Computed values

NaBiSSe in R3m, (11-20) surface, 8.2 Å film
functional: PBEsol
mean distance to the nearest neighbour: 2.657 Å
distance between the film's outermost nuclei: 6.316 Å
shortest distance between two atoms: 2.556 Å